First-principles data

[LDA on r2SCAN+rVV10 geometries] orthorhombic (Pca2_1) ZrO2(001) ferroelectric capacitor with W(110) electrodes at zero bias, 8 cation planes thick, bcc W strained to fit the film, abrupt single-domain model, polarization counted from cubic fluorite, with 1/2 O removed and 1/2 N added for each outermost cation at its top interface, polarized away from the top interface (remark: not checked against measurements; includes any change in the interface's reconstruction): energy change from the stoichiometric interface (relative to O2 and N2 at 0 K, uncorrected) = 1.92 eV per O replaced